Computed values

At the r2SCAN level, IrLaSi₂ in R3̄m shows an optical reflectivity R at 450 nm of 38 %, an optical reflectivity R at 550 nm of 39 %, an optical reflectivity R at 633 nm of 42 % and an optical reflectivity R at 650 nm of 43 %.

According to r2SCAN, CrRhIr in I4mm has an optical reflectivity R at 450 nm of 66 %, an optical reflectivity R at 550 nm of 68 %, an optical reflectivity R at 633 nm of 70 % and an optical reflectivity R at 650 nm of 70 %.

At the r2SCAN level, GaNbNiRh in I4̄m2 shows an optical reflectivity R at 450 nm of 51 %, an optical reflectivity R at 550 nm of 52 %, an optical reflectivity R at 633 nm of 55 % and an optical reflectivity R at 650 nm of 54 %.

At the r2SCAN level, Cu₅In₂Sr in Immm shows an optical reflectivity R at 450 nm of 57 %, an optical reflectivity R at 550 nm of 74 %, an optical reflectivity R at 633 nm of 79 % and an optical reflectivity R at 650 nm of 79 %.

According to r2SCAN, AlLa₂Pt in Amm2 has an optical reflectivity R at 450 nm of 51 %, an optical reflectivity R at 550 nm of 57 %, an optical reflectivity R at 633 nm of 59 % and an optical reflectivity R at 650 nm of 59 %.

According to r2SCAN, HfPtCuZn in F-43m has an optical reflectivity R at 450 nm of 35 %, an optical reflectivity R at 550 nm of 36 %, an optical reflectivity R at 633 nm of 59 % and an optical reflectivity R at 650 nm of 61 %.

According to r2SCAN, InNiPdPt in F4̄3m has an optical reflectivity R at 450 nm of 52 %, an optical reflectivity R at 550 nm of 54 %, an optical reflectivity R at 633 nm of 49 % and an optical reflectivity R at 650 nm of 51 %.

According to r2SCAN, CoLaNiSi₂ in I4̄m2 has an optical reflectivity R at 450 nm of 39 %, an optical reflectivity R at 550 nm of 38 %, an optical reflectivity R at 633 nm of 44 % and an optical reflectivity R at 650 nm of 45 %.

According to r2SCAN, Sr2AlIrO6 in Fm-3m has an optical reflectivity R at 450 nm of 16 %, an optical reflectivity R at 550 nm of 12 %, an optical reflectivity R at 633 nm of 8 % and an optical reflectivity R at 650 nm of 6 %.

According to r2SCAN, Cu₃RhSn₄Sr₂ in P4̄m2 has an optical reflectivity R at 450 nm of 43 %, an optical reflectivity R at 550 nm of 55 %, an optical reflectivity R at 633 nm of 65 % and an optical reflectivity R at 650 nm of 66 %.

At the r2SCAN level, Y3CuGa3 in C2/m shows an optical reflectivity R at 450 nm of 39 %, an optical reflectivity R at 550 nm of 46 %, an optical reflectivity R at 633 nm of 52 % and an optical reflectivity R at 650 nm of 52 %.

According to r2SCAN, AgGa3Al12 in P4/mmm has an optical reflectivity R at 450 nm of 92 %, an optical reflectivity R at 550 nm of 93 %, an optical reflectivity R at 633 nm of 93 % and an optical reflectivity R at 650 nm of 93 %.

According to r2SCAN, Sr6RhPt in P-31c has an optical reflectivity R at 450 nm of 46 %, an optical reflectivity R at 550 nm of 50 %, an optical reflectivity R at 633 nm of 57 % and an optical reflectivity R at 650 nm of 57 %.

According to r2SCAN, Pd₉Sc₂Sn in P4/mmm has an optical reflectivity R at 450 nm of 66 %, an optical reflectivity R at 550 nm of 58 %, an optical reflectivity R at 633 nm of 54 % and an optical reflectivity R at 650 nm of 54 %.

At the r2SCAN level, HfPd₄Pt₃ in Immm shows an optical reflectivity R at 450 nm of 58 %, an optical reflectivity R at 550 nm of 67 %, an optical reflectivity R at 633 nm of 64 % and an optical reflectivity R at 650 nm of 64 %.

According to r2SCAN, NO₂ReSr in Pmma has an optical reflectivity R at 450 nm of 34 %, an optical reflectivity R at 550 nm of 37 %, an optical reflectivity R at 633 nm of 41 % and an optical reflectivity R at 650 nm of 44 %.

At the r2SCAN level, Ir₂NiY₂ in Immm shows an optical reflectivity R at 450 nm of 52 %, an optical reflectivity R at 550 nm of 51 %, an optical reflectivity R at 633 nm of 55 % and an optical reflectivity R at 650 nm of 56 %.

According to r2SCAN, CuMn₅S₈ in F4̄3m has an optical reflectivity R at 450 nm of 35 %, an optical reflectivity R at 550 nm of 29 %, an optical reflectivity R at 633 nm of 35 % and an optical reflectivity R at 650 nm of 33 %.

At the r2SCAN level, S₄Sc₅Sn in I4/m shows an optical reflectivity R at 450 nm of 39 %, an optical reflectivity R at 550 nm of 40 %, an optical reflectivity R at 633 nm of 36 % and an optical reflectivity R at 650 nm of 35 %.

At the r2SCAN+U level, Cr₃Cu₂MnO₈ in R3̄m shows an optical reflectivity R at 450 nm of 18 %, an optical reflectivity R at 550 nm of 17 %, an optical reflectivity R at 633 nm of 20 % and an optical reflectivity R at 650 nm of 21 %.

According to r2SCAN, NiAs-type chromium monotelluride has an optical reflectivity R at 450 nm of 21 %, an optical reflectivity R at 550 nm of 19 %, an optical reflectivity R at 633 nm of 24 % and an optical reflectivity R at 650 nm of 27 %.

At the r2SCAN+rVV10 level, SrLa2P in R3m shows an optical reflectivity R at 450 nm of 25 %, an optical reflectivity R at 550 nm of 35 %, an optical reflectivity R at 633 nm of 43 % and an optical reflectivity R at 650 nm of 44 %.

According to r2SCAN, Ba₂CuIr₃Sn₄ in P4̄m2 has an optical reflectivity R at 450 nm of 42 %, an optical reflectivity R at 550 nm of 56 %, an optical reflectivity R at 633 nm of 55 % and an optical reflectivity R at 650 nm of 55 %.

At the r2SCAN level, Fe2PtAu in P4/mmm shows an optical reflectivity R at 450 nm of 52 %, an optical reflectivity R at 550 nm of 60 %, an optical reflectivity R at 633 nm of 64 % and an optical reflectivity R at 650 nm of 64 %.

At the r2SCAN level, AuLa₂Sn in Amm2 shows an optical reflectivity R at 450 nm of 47 %, an optical reflectivity R at 550 nm of 50 %, an optical reflectivity R at 633 nm of 49 % and an optical reflectivity R at 650 nm of 50 %.

According to r2SCAN+rVV10, La₄P₃S in Cmmm has an optical reflectivity R at 450 nm of 28 %, an optical reflectivity R at 550 nm of 30 %, an optical reflectivity R at 633 nm of 29 % and an optical reflectivity R at 650 nm of 28 %.

According to r2SCAN, AlGe₃Ti₂ in Amm2 has an optical reflectivity R at 450 nm of 52 %, an optical reflectivity R at 550 nm of 50 %, an optical reflectivity R at 633 nm of 51 % and an optical reflectivity R at 650 nm of 51 %.

At the r2SCAN level, U2N3 in P-3m1 shows an optical reflectivity R at 450 nm of 38 %, an optical reflectivity R at 550 nm of 33 %, an optical reflectivity R at 633 nm of 27 % and an optical reflectivity R at 650 nm of 26 %.

According to r2SCAN, AuB₅Pt₈ in C2/m has an optical reflectivity R at 450 nm of 49 %, an optical reflectivity R at 550 nm of 50 %, an optical reflectivity R at 633 nm of 52 % and an optical reflectivity R at 650 nm of 52 %.

According to r2SCAN, CaIrSn in Pnma has an optical reflectivity R at 450 nm of 42 %, an optical reflectivity R at 550 nm of 58 %, an optical reflectivity R at 633 nm of 60 % and an optical reflectivity R at 650 nm of 59 %.

At the r2SCAN level, Ba₄Ir₃O₁₀ in Cmce shows an optical reflectivity R at 450 nm of 16 %, an optical reflectivity R at 550 nm of 13 %, an optical reflectivity R at 633 nm of 8 % and an optical reflectivity R at 650 nm of 7 %.

According to r2SCAN, Y3Ag4Al2 in C2/m has an optical reflectivity R at 450 nm of 41 %, an optical reflectivity R at 550 nm of 56 %, an optical reflectivity R at 633 nm of 64 % and an optical reflectivity R at 650 nm of 64 %.